Simulation summary

tetragonal TaNbN (space group P4/nmm) / r²SCAN / volume: 13.1 Å³/atom